formula	space group	system	functional	remark	result
trigonal tantalum tungsten carbide TaWC	P3m1	Va_W⁰ defect, 27-atom supercell	r2SCAN	-	average outward breathing displacement of the defect's nearest neighbours 0.071 Å; largest atomic shift in the host crystal 0.097 Å
monoclinic ordered Ga₀.₅Al₁.₅O₃	Cm	F_O defect (site 1 of 6), 1 in every 18 substituted	r²SCAN+D3(BJ)	doubtful: it includes the strain energy of another functional's geometry	energy of substitution 2.56 eV
monoclinic ZrSiN₂O	Cc	-	PBE	-	ρ 3.466 g/cm3; ⟨dNN⟩ 1.740 Å; lattice parameter along the a axis 10.16 Å; b 5.723 Å; length of lattice vector c 5.382 Å; β angle of the conventional unit cell 91.37 °
rhombohedral Nb-W-Mo compound Nb₂WMo₂	R3̄m	(101̄1)-oriented surface, 11.3 Å thin film	LDA	-	work function 3.23 eV
cubic ordered Mg₀.₇₅Zn₀.₂₅O	Pm3̄m	Va_Mg⁰ defect, 32-atom host supercell, chemical potentials taken from the elemental phases	LDA	doubtful: it includes the strain energy of another functional's geometry	E_f 8.64 eV
orthorhombic cobalt nickel boride CoNiB₂	Amm2	(010)-oriented surface, 4.3 Å thin film	PET-OMat-S (machine-learned potential)	-	surface energy γ 2.78 J m⁻²
rhombohedral BiSbSe₂Te	R3m	freestanding sheet, layer count 2	HSE06@PBE	-	E_vac − E_CBM 4.52 eV
SnGeSi	P3m1	Bi substituting for Sn (next to 4 Si), 1 in 8	PBEsol	-	DOS near EF (about ±0.4 eV) 0.204 states/eV per atom
rock-salt BaO	Fm-3m	(110) surface, 11.9 Å film	PBE+D4	doubtful: it includes the strain energy of another functional's geometry	surface energy γ 0.81 J m⁻²
rhombohedral silver bismuth niobium oxide Ag₂BiNbO₆	R3	-	PBEsol	-	ρ 7.492 g/cm3; ⟨dNN⟩ 2.076 Å; lattice parameter along the a axis 5.492 Å; length of lattice vector c 15.62 Å; mean Ag–neighbor distance (3 nearest neighbors) 2.247 Å
rhombohedral copper zinc selenide CuZnSe₂	R3m	(112̄0)-oriented surface, 5.9 Å thin film	r²SCAN+D3(BJ)	-	DOS near EF (about ±0.2 eV) 0.905 states/eV per atom
CuPt-ordered GaP₀.₅As₀.₅	R3m	(112̄0)-oriented surface, 5.9 Å thin film	PBE	-	E_vac − E_VBM 5.22 eV
Y2Se2HI	Pmm2	Br substituting for Se (10-fold site), 1 in 8	PBEsol	doubtful	energy of substitution 0.57 eV
WP2	C2/m	(100) surface, 3.7 Å film	PBE	-	work function 4.71 eV
TiTaNi2Al4	Pmm2	-	PBE	-	mean atomic volume 14.7 Å³/atom
monoclinic WSSe	Cm	freestanding sheet, layer count 2	r²SCAN+rVV10	doubtful	E_vac − E_VBM 5.45 eV